Task: estimate the GGA-PBE result for Nb incorporated on the Hf sublattice (Nb_Hf) (site 2 of 2) in orthorhombic ordered Hf0.75Zr0.25O2 (Pmm2) (1 out of 6).
Answer: theoretical largest spacing between adjacent energy levels near the Fermi level 3.318 eV and theoretical HOMO-LUMO energy gap ΔE_HL 0.000 eV

Task: estimate the r²SCAN result for S incorporated on the P sublattice (S_P) in monoclinic ordered GaAs0.25P0.25Sb0.5 (Pm) (1 out of 4).
Answer: theoretical largest spacing between adjacent energy levels near the Fermi level 0.264 eV and theoretical HOMO-LUMO energy gap ΔE_HL 0.000 eV

Task: estimate the HSE06@PBE result for Sb incorporated on the Mg sublattice (Sb_Mg) in sellaite (magnesium fluoride) (biaxial ε_∥ = -2.4% on (001), doping level 1/8).
Answer: theoretical largest spacing between adjacent energy levels near the Fermi level 3.279 eV, theoretical HOMO-LUMO energy gap ΔE_HL 1.872 eV, M_tot per cell 1 Bohr magnetons and highest spin magnetic moment among all atomic sites 0.329 Bohr magnetons
In experiments on undoped MgF2 (P42/mnm), the band gap is 12.2 eV.

Q: What does HSE06@PBE give for O substituting for F in matlockite-type BaFCl (P4/nmm) (12.5% O)?
A: The theoretical largest spacing between adjacent energy levels near the Fermi level is 3.731 eV, the theoretical HOMO-LUMO energy gap ΔE_HL is 2.850 eV, the M_tot per cell is 1 Bohr magnetons and the highest spin magnetic moment among all atomic sites is 0.468 Bohr magnetons.

Task: estimate the PBE0 result for Ag incorporated on the Li sublattice (Ag_Li) in rock salt lithium chloride (1 out of 27).
Answer: theoretical largest spacing between adjacent energy levels near the Fermi level 6.890 eV and theoretical HOMO-LUMO energy gap ΔE_HL 6.890 eV
Experiment gives undoped LiCl (Fm-3m) a band gap of 9.5 eV (approximate, exciton absorption not clearly separated, optical absorption).

Q: What does LDA (VWN) give for trigonal ZrSnSSe3 (P3m1) (+2.4% biaxial strain in the (0001) plane)?
A: The theoretical largest spacing between adjacent energy levels near the Fermi level is 0.322 eV and the theoretical HOMO-LUMO energy gap ΔE_HL is 0.322 eV.

Task: estimate the GGA-PBEsol result for B incorporated on the Si sublattice (B_Si) in tetragonal Cu2HgSiSe4 (I-4) (1 out of 4).
Answer: theoretical largest spacing between adjacent energy levels near the Fermi level 0.224 eV and theoretical HOMO-LUMO energy gap ΔE_HL 0.000 eV

Task: estimate the PBEsol0 result for cubic Y2ZnSe4 (Fd-3m).
Answer: theoretical largest spacing between adjacent energy levels near the Fermi level 1.679 eV and theoretical HOMO-LUMO energy gap ΔE_HL 1.679 eV